Formula; Case; Theory; Remark; Result
BeO (wurtzite), Mg content 4.17% of cation sites; stress-free, Be46Mg2O48 SQS supercell, one configuration; r²SCAN+rVV10; -; "mean Born effective charge of Be (perpendicular to c) 1.81 e; mean Born effective charge of Be (along c) 1.86 e; mean Born effective charge of Mg (perpendicular to c) 1.91 e; mean Born effective charge of Mg (along c) 2.02 e; mean Born effective charge of O (perpendicular to c) -1.81 e; mean Born effective charge of O (along c) -1.87 e"
monoclinic (P21/c) Hf0.5Zr0.5O2 with Be on 3.12% of the cation sites and compensating vacancies on 1.56% of the O sites; clamped to the polar phase's (001) plane at 0% biaxial strain, in its own lowest orientation, one quasi-random Zr16Hf15BeO63 cell; r²SCAN+rVV10; -; "mean Born effective charge of Be 2.02 e; mean Born effective charge of Hf 5.16 e; mean Born effective charge of Zr 5.22 e; mean Born effective charge of O -2.59 e"
BeO (wurtzite), Zn content 41.7% of cation sites; stress-free, Be28Zn20O48 SQS supercell, one configuration; r²SCAN+rVV10; -; "mean Born effective charge of Be (perpendicular to c) 1.89 e; mean Born effective charge of Be (along c) 1.95 e; mean Born effective charge of Zn (perpendicular to c) 1.96 e; mean Born effective charge of Zn (along c) 2.05 e; mean Born effective charge of O (perpendicular to c) -1.92 e; mean Born effective charge of O (along c) -1.99 e"
monoclinic ZrO2, space group P21/c, doped with beryllium (6.25% of cation sites) and containing 3.12% compensating oxygen vacancies; stress-free, Zr30Be2O62 SQS supercell, one configuration; r²SCAN+rVV10; -; "mean Born effective charge of Be 1.99 e; mean Born effective charge of Zr 5.22 e; mean Born effective charge of O -2.59 e"
polar orthorhombic (Pca21) HfO2 with Be on 6.25% of the cation sites and compensating vacancies on 3.12% of the O sites; stress-free, one quasi-random Hf30Be2O62 cell; r²SCAN+rVV10; -; "mean Born effective charge of Be 2.02 e; mean Born effective charge of Hf 5.14 e; mean Born effective charge of O -2.55 e"
Be-doped tetragonal (P42/nmc) ZrO2 with Be on 3.12% of cation sites and compensating vacancies on 1.56% of O sites; on a (001) polar-phase template at 0% epitaxial strain, in its own energetically favored orientation, one Zr31BeO63 quasirandom configuration; r²SCAN+rVV10; the tetragonal cell is distorted, and is tetragonal only on average; "mean Born effective charge of Be 2.06 e; mean Born effective charge of Zr 5.37 e; mean Born effective charge of O -2.67 e"
monoclinic ZrO2, space group P21/c, doped with beryllium (3.12% of cation sites) and containing 1.56% compensating oxygen vacancies; stress-free, Zr31BeO63 SQS supercell, one configuration; r²SCAN+rVV10; -; "mean Born effective charge of Be 2.02 e; mean Born effective charge of Zr 5.27 e; mean Born effective charge of O -2.63 e"